{"compound": "ordered Ba₀.₂₅Sr₀.₇₅O", "space_group": "Pm3̄m, No. 221", "system": "bromine atom occupying an oxygen lattice site (Br(O)) (next to 2 Ba and 4 Sr), 1 out of 16", "method": "DFT-HSE06", "theoretical max. energy gap near EF [eV]": 3.703, "theoretical ε(lowest unoccupied) − ε(highest occupied) [eV]": 0.000}
{"compound": "(100) Ag₂AsSbSr surface", "space_group": "P4/nmm, No. 129", "system": "6.9 Å thin film", "method": "r²SCAN+SOC", "remark": "doubtful", "density of states within about 0.2 eV of the Fermi energy [states/eV per atom]": 0.481}
{"compound": "Ge₃TiVZr₃", "space_group": "P3̄1m, No. 162", "method": "r²SCAN+SOC", "density of states within about 0.4 eV of the Fermi energy [states/eV per atom]": 0.538}
{"compound": "(112̄0) GePtZr surface", "space_group": "P6₃mc, No. 186", "system": "8.6 Å thin film", "method": "optPBE-vdW", "density of states within about 0.2 eV of the Fermi energy [states/eV per atom]": 0.524}
{"compound": "ordered In₀.₅Al₀.₅P₀.₅Sb₀.₅", "space_group": "P3m1, No. 156", "method": "DFT (LDA)", "remark": "doubtful: it includes the strain energy of another functional's geometry", "formation enthalpy [eV per atom]": -0.16}
{"compound": "K4MgCdSn2", "space_group": "P-6m2", "system": "Rb substitutional on K (next to 4 K, 3 Mg and 4 Sn), 1 in 16", "method": "AM05", "remark": "doubtful: it includes the strain energy of another functional's geometry", "energy of substitution [eV]": 0.06}
{"compound": "Ga₃O₇V", "space_group": "R3m, No. 160", "system": "cadmium atom occupying a gallium lattice site (Cd(Ga)), 1 out of 9", "method": "TPSS", "remark": "doubtful: it includes the strain energy of another functional's geometry", "energy of substitution [eV]": 3.84}
{"compound": "ordered Sn₀.₅Ge₀.₅Se", "space_group": "P2₁/m, No. 11", "system": "freestanding sheet, number of layers: 1", "method": "optB86b-vdW", "electron affinity χ [eV]": 3.54}